Simulation summary

According to HSE12, a (001)-oriented MgZrSn surface in P4/nmm (slab thickness = 7.8 Å) has a theoretical energy gap of 0.00 eV.

At the HSE level, Cd_Al (12-fold site) in IrCuAl2 in Cmme (1 in every 24 substituted) shows a density of states N(E) averaged over approximately E_F ± 0.4 eV of 0.040 states/eV per atom.

At the HSE level, a (001)-oriented NbRhPt3 surface in Cmcm (slab thickness = 7.7 Å) shows a density of states N(E) averaged over approximately E_F ± 0.2 eV of 0.523 states/eV per atom.

At the rVV10 level, Ge_Se (next to 2 Ti and 1 Zr) in ordered Zr0.5Ti0.5Se2 in P2/m (1 in every 16 substituted) shows a density of states N(E) averaged over approximately E_F ± 0.4 eV of 0.434 states/eV per atom.